Calculated properties

With GGA-PBEsol, we obtain for F₅Rb₂Sb (space group #63) a me* of 1.06 m0. With LDA, we obtain for Zn3SeTe2 (space group P63mc) a me* of 0.08 m0. With GGA-PBEsol, we obtain for Li₃PTe₄ (space group #31) (remark: doubtful) a me* of 0.60 m0. With rVV10, we obtain for an ultrathin sheet of AlCl₃ (space group #148) (2-layer stack) a me* of 0.76 m0. Calculations on AgO₂Rb₂STl₃ (space group #25) with r²SCAN (remark: doubtful: the gap is so narrow that the bands may be inverted) yield a me* of 0.55 m0. With r²SCAN+D3(BJ), we obtain for Cs2MoOF5 (space group I4mm) a me* of 5.60 m0. Calculations on CdPb₂Se₃ (space group #164) with GGA-PBEsol yield a me* of 0.22 m0. Calculations on Al5Ga3P4As4 (space group Cm) with MS-B86bl yield a me* of 0.25 m0. With LDA, we obtain for CuBiSeTe (space group R-3m) a me* of 0.06 m0. With GGA-PBEsol, we obtain for ordered Ba₀.₅Sr₁.₅RhH₅ (space group #25) a me* of 0.61 m0. With GGA-PBEsol, we obtain for Ir2P3N (space group P21) a me* of 1.43 m0. Calculations on ordered CdS₀.₄Te₀.₆ (space group #44) with r²SCAN+SOC yield a me* of 0.10 m0.